{"compound": "Ag2 Ge1 S4 Sn1", "space_group": "Ama2, orthorhombic", "method": "HSE06 hybrid DFT", "calculated smallest valence-to-conduction band separation at the same k-point [eV]": 2.35, "calculated Eg (with SOC) [eV]": 2.33, "calculated spin-orbit-corrected direct band-gap energy [eV]": 2.33}
{"compound": "As1 Ir2 Si1 Sr1", "space_group": "I4mm, tetragonal", "method": "r2SCAN meta-GGA", "shear modulus [GPa]": 70.9, "elastic modulus (E) [GPa]": 170, "Poisson ratio (ν)": 0.20, "crystal density [g/cc]": 10.3, "bulk modulus [GPa]": 75.6, "universal elastic anisotropy (AU)": 1.6}
{"compound": "Cu1 Ge3 Pt4 Sr2", "space_group": "P-4m2, tetragonal", "method": "r2SCAN meta-GGA", "shear modulus [GPa]": 22.2, "elastic modulus (E) [GPa]": 62.7, "Poisson ratio (ν)": 0.41, "crystal density [g/cc]": 10.6, "bulk modulus [GPa]": 113, "universal elastic anisotropy (AU)": 3.6}
{"compound": "Ca1 Pt4 Y1", "space_group": "F-43m, cubic", "method": "r2SCAN meta-GGA", "ε2 at 0.5 eV excluding the intraband (Drude) term": 39, "ε2 at 0.75 eV excluding the intraband (Drude) term": 58, "ε2 at 1 eV excluding the intraband (Drude) term": 34, "ε2 at 1.25 eV excluding the intraband (Drude) term": 33, "ε2 at 1.5 eV excluding the intraband (Drude) term": 19, "ε2 at 2 eV excluding the intraband (Drude) term": 20}
{"compound": "Al4 La1 O12 Y3", "space_group": "R32, rhombohedral", "method": "r2SCAN meta-GGA", "mean La Bader volume [Å3]": 16.1, "mean Y Bader volume [Å3]": 12.1, "mean Al Bader volume [Å3]": 3.1, "mean O Bader volume [Å3]": 11.8}
{"compound": "Sc4Se3S2", "space_group": "C2/m", "method": "r2SCAN meta-GGA", "plasma energy [eV]": 3.15, "rms band velocity at the Fermi level [×10⁵ m/s]": 4.45, "product of resistivity and mean free path [×10⁻¹⁶ Ω m²]": 23.2, "plasma frequency along the direction where it is lowest [eV]": 2.83, "ħω_p (max) [eV]": 3.36, "ρ × λ (best axis) [×10⁻¹⁶ Ω m²]": 21.3}
{"compound": "Ag2 Br5 Se1", "space_group": "Cmcm, orthorhombic", "method": "r2SCAN+rVV10", "reflectance at 450 nm [%]": 31, "reflectance at 550 nm [%]": 27, "reflectance at 633 nm [%]": 34, "reflectance at 650 nm [%]": 35}
{"compound": "LaCo2Sn2", "space_group": "C2/m", "method": "r2SCAN meta-GGA", "largest local spin moment inside an integration sphere [Bohr magnetons]": 1.68}
{"compound": "Br8 Mn1 Na6", "space_group": "Fm-3m, cubic", "method": "r2SCAN+U+rVV10", "density-of-states mass of conduction electrons [m_0]": 0.38, "effective density of states in the conduction band at 300 K [cm⁻³]": 5.9e+18, "gap to the next-higher conduction band in the same spin channel [eV]": 0.09, "effective mass of a hole (m*h) [m_0]": 2.6, "valence band DOS mass [m_0]": 3.2, "valence-band effective DOS at 300 K [cm⁻³]": 1.5e+20}
{"compound": "Cs2RuO4", "space_group": "Pnma", "method": "r2SCAN meta-GGA", "main component Vzz of the EFG tensor at Ru [×10²¹ V/m²]": 0.88, "quadrupole asymmetry parameter for ruthenium": 0.12, "absolute value of eQV_zz/h at the ruthenium nucleus [MHz]": 9.74, "highest ν_NQR(Ru) [MHz]": 2.91}
{"compound": "Bi1 Ga2 O8 Ru1", "space_group": "Cmmm, orthorhombic", "method": "r2SCAN meta-GGA", "enthalpy of formation [eV atom⁻¹]": -1.41}
{"compound": "Ti3V2W(PO4)6", "space_group": "R3", "method": "r2SCAN+U", "density-of-states mass of conduction electrons [m_0]": 17, "effective density of states in the conduction band at 300 K [cm⁻³]": 1.8e+21, "gap to the next-higher conduction band in the same spin channel [eV]": 0.06, "separation between Ec↑ and Ec↓ [eV]": 0.06, "valence band DOS mass [m_0]": 11, "valence-band effective DOS at 300 K [cm⁻³]": 8.6e+20}
{"compound": "C24H18Cl2N2PdS2", "space_group": "P-1", "method": "r2SCAN+rVV10 shifted to the HSE06 gap", "principal refractive index at 589 nm (27° from a)": 1.96, "principal index of refraction at λ = 589 nm with vibration direction 20° from c": 2.26, "principal refractive index at 589 nm (26° from b)": 4.18}
{"compound": "Cs1 K1 Li4 Sb2", "space_group": "Pmm2, orthorhombic", "method": "r2SCAN+rVV10", "main component Vzz of the EFG tensor at Cs [×10²¹ V/m²]": -4.67, "quadrupole asymmetry parameter for cesium": 0.87, "absolute value of eQV_zz/h at the cesium nucleus [MHz]": 0.388, "highest ν_NQR(Cs) [MHz]": 0.076, "main component Vzz of the EFG tensor at K [×10²¹ V/m²]": -0.92, "quadrupole asymmetry parameter for potassium": 0.37}
{"compound": "Ag1 Ga1 Sc1 Y1", "space_group": "F-43m, cubic", "method": "r2SCAN meta-GGA", "mean Y Bader volume [Å3]": 16.2, "mean Sc Bader volume [Å3]": 13.0, "mean Ag Bader volume [Å3]": 27.6, "mean Ga Bader volume [Å3]": 29.0}
{"compound": "Mg1 O3 Se1", "space_group": "Pnma, orthorhombic", "method": "r2SCAN meta-GGA", "bulk/shear modulus ratio": 1.82, "longitudinal sound velocity [km s⁻¹]": 6.17, "transverse sound velocity [km s⁻¹]": 3.48, "average sound velocity [km s⁻¹]": 3.87, "Debye temp. [K]": 480, "theoretical minimum κL [W/m·K]": 1.3}
{"compound": "Ca2 H6 Li1 Mn1", "space_group": "Fm-3m, cubic", "method": "r2SCAN meta-GGA", "calculated band gap [eV]": 1.83}
{"compound": "H1 I1 S1 Th1", "space_group": "R3m, rhombohedral", "method": "r2SCAN+rVV10", "NN Th–H separation [Å]": 2.35, "NN Th–S separation [Å]": 2.79, "NN H–I separation [Å]": 3.14}
{"compound": "As2 Ba2 Cd2 O1", "space_group": "P63/mmc, hexagonal", "method": "HSE06 hybrid DFT", "calculated band gap [eV]": 1.01}
{"compound": "Ir3 Mg1", "space_group": "Cmmm, orthorhombic", "method": "r2SCAN meta-GGA", "ratio of absorption cross-section to particle volume for a small sphere suspended in water at wavelengths of 400 to 700 nm [μm²/μm³]": 12, "ratio of absorption cross-section to particle volume for a small sphere suspended in water at wavelengths of 700 to 1350 nm [μm²/μm³]": 2.5}
{"compound": "Ca1 Ce1 Cl8 Li2", "space_group": "P-1, triclinic", "method": "r2SCAN+rVV10", "hull distance [meV per atom]": 52, "E_coh [eV atom⁻¹]": 4.01, "crystal density [g/cc]": 2.52}
{"compound": "Al2 O6 Sb1", "space_group": "P42/mnm, tetragonal", "method": "r2SCAN meta-GGA", "real part of the dielectric constant at a wavelength of 633 nm": 1.6, "imaginary part of the dielectric function at 633 nm": 1.5}
{"compound": "Ag4 Ra1 S3", "space_group": "Cmcm, orthorhombic", "method": "r2SCAN meta-GGA", "silver 4d occupation number per atom": 9.8, "occupied Ag 4d band center relative to the valence band maximum [eV]": -4.00, "sulfur 3p occupation number per atom": 5.1, "occupied S 3p band center relative to the valence band maximum [eV]": -2.76}
{"compound": "As2 Ni7 Zn1", "space_group": "I4/mmm, tetragonal", "method": "r2SCAN meta-GGA", "lightness (L*)": 82, "a* coordinate in CIELAB color space": 0.00, "b* coordinate in CIELAB colour space": 7, "C* (CIELAB color)": 7}
{"compound": "SrCaPtAg", "space_group": "Amm2", "method": "r2SCAN meta-GGA", "density of states at the Fermi level [per eV per atom]": 0.38}
{"compound": "Ag1 Ba1 Ca1 F7", "space_group": "P21/c, monoclinic", "method": "r2SCAN meta-GGA", "bulk modulus B [GPa]": 50}
{"compound": "Mo3Pt2N", "space_group": "P4132", "method": "r2SCAN meta-GGA", "mean Mo Bader volume [Å3]": 12.5, "mean Pt Bader volume [Å3]": 17.0, "mean N Bader volume [Å3]": 8.8}
{"compound": "Al3 Si2 Y3", "space_group": "Cmcm, orthorhombic", "method": "r2SCAN meta-GGA", "Y-4d N(EF) per eV per Y atom": 0.67, "Al-3p N(EF) per eV per Al atom": 0.24, "Si-3p N(EF) per eV per Si atom": 0.12}
{"compound": "Ca1 In1 Te2", "space_group": "P4/mmm, tetragonal", "method": "r2SCAN+rVV10", "Fermi-level DOS including spin-orbit effects [per eV per atom]": 0.29}
{"compound": "FrRb2Sb", "space_group": "Fm-3m", "method": "r2SCAN+rVV10", "mean Bader effective charge QB of Fr [e]": 0.63, "mean Bader effective charge QB of Rb [e]": 0.68, "mean Bader effective charge QB of Sb [e]": -1.98}
{"compound": "Ca2 Ge3", "space_group": "Cmcm, orthorhombic", "method": "r2SCAN meta-GGA", "ratio of absorption cross-section to particle volume for a small sphere suspended in water at wavelengths of 400 to 700 nm [μm²/μm³]": 12, "ratio of absorption cross-section to particle volume for a small sphere suspended in water at wavelengths of 700 to 1350 nm [μm²/μm³]": 9.8}
{"compound": "Cl2 F2 In1 Na1", "space_group": "P2/c, monoclinic", "method": "r2SCAN meta-GGA", "energy separation ΔE to the next valence band [eV]": 0.21}